When a neutral Ni-on-Y antisite in Y3IrNi2Al3 [P31m] (27-atom cell, from the pure elements) is calculated with HSE06 hybrid DFT (remark: doubtful: it includes the strain energy of another functional's geometry), the formation energy is 2.16 eV.

We ran HSE12s on the (100) facet of TiW2 [I4/mmm] (t_film = 11.0 Å) and found that its density of states within about 0.2 eV of the Fermi energy is 0.696 states/eV per atom.